r2SCAN+SOC predicts that electrons in AgCoS2 (R-3m) (remark: The undoped crystal's own electrons and holes change the coefficient by 10 μV/K or more up to 10¹⁸ per cm³ at 600 K and up to 10¹⁹ at 900 K, and the second set's often at heavier doping and lower temperature too. Those values hang on the gap, and on giving electrons and holes the same relaxation time. r2SCAN usually makes a gap too narrow. HSE06 gives these bands a gap of 1.23 eV) has a S at carrier concentration 1e+18 cm⁻³ and T = 300 K of -550 μV K⁻¹, a S at carrier concentration 1e+19 cm⁻³ and T = 300 K of -353 μV K⁻¹, a S at carrier concentration 1e+20 cm⁻³ and T = 300 K of -169 μV K⁻¹ and a S at carrier concentration 1e+21 cm⁻³ and T = 300 K of -55 μV K⁻¹.
HSE06+SOC predicts that electrons in BaHf(BO3)2 (R-3c) has a S at carrier concentration 1e+18 cm⁻³ and T = 300 K of -524 μV K⁻¹, a S at carrier concentration 1e+19 cm⁻³ and T = 300 K of -327 μV K⁻¹, a S at carrier concentration 1e+20 cm⁻³ and T = 300 K of -142 μV K⁻¹ and a S at carrier concentration 1e+21 cm⁻³ and T = 300 K of -37 μV K⁻¹.
r2SCAN+SOC predicts that p-type carriers in Cs₃As₂Cl₉ (P3̄m1, No. 164) has a S at carrier concentration 1e+18 cm⁻³ and T = 300 K of 527 μV K⁻¹, a S at carrier concentration 1e+19 cm⁻³ and T = 300 K of 330 μV K⁻¹, a S at carrier concentration 1e+20 cm⁻³ and T = 300 K of 146 μV K⁻¹ and a S at carrier concentration 1e+21 cm⁻³ and T = 300 K of 32 μV K⁻¹.
HSE06+SOC predicts that p-type carriers in WO₂F₂ (Pmc2₁, No. 26) has a S at carrier concentration 1e+18 cm⁻³ and T = 300 K of 623 μV K⁻¹, a S at carrier concentration 1e+19 cm⁻³ and T = 300 K of 424 μV K⁻¹, a S at carrier concentration 1e+20 cm⁻³ and T = 300 K of 227 μV K⁻¹ and a S at carrier concentration 1e+21 cm⁻³ and T = 300 K of 50 μV K⁻¹.